First-principles data

r2SCAN with half a core hole gives an O atom (neighbours Zn at 1.96 Å (which has 4 O), Zn at 1.99 Å (5 O), Zn at 2.07 Å (4 O), In at 2.18 Å (5 O)) in amorphous In-Ga-Zn oxide (In:Ga:Zn = 5:1:6) (defect-free, quenched sample 4, 1 eV broadening, energy scale calibrated to ZnO's measured peak) (remark: not checked against measurements; a learned potential made the glass) a peak absorption cross section at the oxygen K edge (1st peak out of 3) of 1.18 Mb, a cross section at the 2nd of 3 maxima in the O K-edge NEXAFS of 0.61 Mb and a σ_peak (O K-edge XAS, peak 3 of 3) of 0.61 Mb. r2SCAN+rVV10 gives t-PbTi0.917Zr0.083O3, 180° domain wall, (100) wall plane (one randomly generated configuration with 180 sites) a Pb mean bond length (domain interior) of 2.661 angstrom, a Ti mean bond length (domain interior) of 1.948 angstrom, a Zr mean bond length (domain interior) of 2.103 angstrom, a mean Pb bond length at the domain wall of 2.840 angstrom, a mean Ti bond length at the domain wall of 1.971 angstrom and a mean Zr bond length at the domain wall of 2.097 angstrom.